Computed values

We ran DFT (r2SCAN) on an O atom (bonded to 1 In, 1 Ga and 1 Zn; 3.19 Å from the defect) at an O vacancy (charge 0; the missing O was bonded to 1 Ga and 2 Zn; nearest metals Ga at 1.6 Å, Zn at 1.7 Å, Zn at 2.1 Å, Zn at 2.9 Å and Ga at 3.0 Å) in low-density amorphous InGaZnO4 (5.24 g/cm³) (remark: such values missed their lab check; a learned potential made the glass; includes a lasting rearrangement of the glass) and found that its quadrupole coupling C_Q of ¹⁷O is 4.00 MHz and its field-gradient asymmetry η is 0.51.